Calculated properties

## Co2 Pd1(10-10) (P-62m, No. 189), film 3.9 angstroms in thickness
PBEsol+DMFT results
calculated VBM–CBM gap: 0.00 eV

## Ti2Se3 (R-3c), (10-11) surface, 10.3 Å film
DFT (LDA) results
electronic DOS in a window of about ±0.2 eV centered on the Fermi energy: 0.663 states/eV per atom

## α-strontium metasilicate
BEEF-vdW results
remark: doubtful: it includes the strain energy of another functional's geometry
E<sub>f</sub>: -3.10 eV/atom
experiment: formation enthalpy = -1633.9 kJ/mol (298 K)

## IrNi5 (Amm2), (010) surface, 7.6 Å film
DFT-HSE06 results
remark: doubtful: it includes the strain energy of another functional's geometry
surface energy per unit area: 1.91 J/m^2